Simulation summary

When the Ti<sub>Si</sub>-H<sub>i</sub> complex in 4H-carborundum (space group P6<sub>3</sub>mc) (4H polytype, charge -1, on the Si site with 4 C at 1.88 to 1.89 Å, atom: Ti with 1 H at 1.74 Å and 4 C at 2.02 to 2.09 Å, part of the defect) is calculated with HSE06 ΔSCF on r2SCAN geometries (remark: such values missed their lab check, which had only other elements), the Ti 2p binding energy minus that of titanium substituting for silicon in charge state 0 is -0.55 eV.
When the Ir<sub>Ti</sub> defect in antiferrodistortive strontium titanium trioxide (charge -1, atom: Ti with 6 O at 1.88 to 1.98 Å, 3.9 Å from the defect) is calculated with PBEsol ΔSCF on r2SCAN geometries (remark: such values missed their lab check, which had only other elements), the Ti 2p core-level binding energy shift from the defect-free crystal is -0.43 eV.
When the Na<sub>Mg</sub>-Ti<sub>Mg</sub> complex in magnesium monoxide (charge +1, atom: Ti with 6 O at 1.93 to 2.04 Å, part of the defect) is calculated with r2SCAN ΔSCF (remark: such values missed their lab check, which had only other elements), the Ti 2p binding energy minus that of titanium substituting for magnesium in charge state +2 is -0.48 eV, the initial-state contribution to the Ti 2p core-level shift relative to substitutional Ti on the Mg site in charge state +2 is -0.51 eV and the Ti 2p XPS shift due to final-state effects (referenced to titanium substituting for magnesium in the +2 charge state) is 0.03 eV.
We ran r2SCAN ΔSCF on the N<sub>O</sub>-Ti<sub>In</sub> complex in c-diindium trioxide (charge 0, on the In site with 6 O at 2.13 to 2.23 Å, atom: Ti with 1 N at 1.86 Å and 5 O at 2.00 to 2.32 Å, part of the defect) (remark: such values missed their lab check, which had only other elements) and found that its Ti 2p binding energy minus that of titanium substituting for indium in charge state +1 is -1.16 eV, its initial-state contribution to the Ti 2p core-level shift relative to substitutional Ti on the In site in charge state +1 is -1.10 eV and its Ti 2p XPS shift due to final-state effects (referenced to titanium substituting for indium in the +1 charge state) is -0.06 eV.
We ran LAK ΔSCF on r2SCAN geometries on a Ti atom (bonded to 1 H at 1.95 Å, 3 N at 2.03 to 2.10 Å and 1 O at 2.21 Å; bonded to the added H; in the electrode's outer plane) at interstitial H (0.9 Å outside the electrode's outer plane) in a stack of (001)-oriented monoclinic HfO<sub>2</sub> between two (111)-oriented TiN electrodes (remark: atoms' shifts narrowly missed their lab check; one small model of the interface) and found that its defect-induced shift in the Ti 2p binding energy of the same atom is 0.00 eV.
We ran PBEsol ΔSCF on r2SCAN geometries on Al on Ti's site next to a vacancy of O in rutile TiO2 (space group P42/mnm) (charge +1, atom: Ti with 5 O at 1.77 to 1.97 Å, 2.2 Å from the defect) (remark: such values missed their lab check, which had only other elements) and found that its Ti 2p core-level binding energy shift from the defect-free crystal is -0.25 eV.
When a Ti atom (bonded to 3 N at 2.04 to 2.13 Å, 1 O at 2.25 Å and 1 Si at 2.57 Å; bonded to the added Si; in the electrode's outer plane that the polarization points towards) at Si on Zr's site (2.1 Å into the orthorhombic Hf0.5Zr0.5O2 from the electrode's outer plane that the polarization points towards) in a stack of TiN(111)/orthorhombic Hf<sub>0.5</sub>Zr<sub>0.5</sub>O<sub>2</sub>/TiN(111) stack is calculated with r2SCAN ΔSCF (remark: atoms' shifts narrowly missed their lab check; one small model of the interface; includes a wider rearrangement of the stack; atoms move off their sites; the stack's own moments are left out), the defect-induced shift in the Ti 2p binding energy of the same atom is -0.35 eV.
We ran PBEsol ΔSCF on r2SCAN geometries on the Ca<sub>Zr</sub>-Ti<sub>Zr</sub> complex in baddeleyite (zirconium(IV) oxide) (charge -2, atom: Ti with 7 O at 1.79 to 2.66 Å, part of the defect) (remark: such values missed their lab check, which had only other elements) and found that its Ti 2p binding energy minus that of titanium substituting for zirconium in charge state 0 is -0.51 eV.